| compound | space group | functional | lowest optical phonon frequency at Γ (imaginary shown as negative) [1/cm] |
|---|---|---|---|
| rhombohedral Cd4Zn4S5Se3 | R3m | PET-OMAD-S (machine-learned potential) | 20.42 |